Simulation summary

compound, symmetry, theory, ΔHf [eV atom⁻¹]
CoNiAl2, No. 63, DFT-PBE, -0.61
Zr2FeB2, P4/mbm, DFT-PBE, -0.61